dried amorphous SiO2, with strained, exposed Si and 1.4 free OH per nm², C atom (bonded to 2 H, O and C) of intact adsorbed SiMe3(OEt), coverage 0.69 per nm² by r2SCAN ΔSCF on r2SCAN+rVV10 geometries (remark: not checked against measurements; one small patch, and a learned potential made the glass; the surface is metastable, as it has a lower form) -> core-level C 1s binding-energy shift (relative to C bonded to 2 H, O and C in gaseous SiMe3(OEt)) 0.93 eV, initial-state part of the C 1s shift (relative to C bonded to 2 H, O and C in gaseous SiMe3(OEt)) 1.71 eV, final-state (screening) part of the C 1s shift (relative to C bonded to 2 H, O and C in gaseous SiMe3(OEt)) -0.78 eV
cubic STO (space group Pm$\bar{3}$m), substitutional Cl on the O site (Cl$_{O}$), at the chemical-potential limit giving the lowest formation energy, Δμ(Cl) = -3.13 eV, Δμ(O) = -4.68 eV (elemental references) by r2SCAN with HSE06 band edges (remark: not converged with the cell's size; not checked against measurements) -> formation energy E$_f$ of the defect with charge +1 for a Fermi level at the top of the valence band -0.99 eV, formation energy with the Fermi level at midgap 0.68 eV
reaction MoF6(g) + 7/2 SiH3N(CH3)2(g) → MoSi2(s) + 3/2 SiF4(g) + 7/2 CH3NCH2(g) + 7 H2(g) by r2SCAN+rVV10//rev-vdW-DF2 (remark: this method missed its lab check, putting depositions too far uphill) -> electronic energy of reaction -2.88 eV, reaction free energy ΔG(T = 200 °C, p$_i$ = 1 bar for each gas) -7.90 eV, reaction free energy ΔG(T = 300 °C, p$_i$ = 1 bar for each gas) -8.78 eV, reaction free energy ΔG(T = 400 °C, p$_i$ = 1 bar for each gas) -9.67 eV
film of SiO$_2$ on (001) Si$_{0.75}$Ge$_{0.25}$ fully strained to Si, Ge atom (bonded to 3 Si at 2.38 to 2.39 Å and 1 Ge at 2.42 Å; 3.7 Å from the defect's centre; 4.8 Å into the Si0.75Ge0.25 from the interface) at a Si vacancy (charge -1; spin moment 1 μB; 4.8 Å into the Si0.75Ge0.25 from the interface) in a stack by PBEsol ΔSCF on HSE06 geometries (remark: atoms' shifts narrowly missed their lab check; one small model of the interface; the alloy is an ordered stand-in; the mean of any spin-split line) -> Ge 2p binding energy shift referenced to the average in the interior of defect-free Si$_{0.75}$Ge$_{0.25}$ -0.42 eV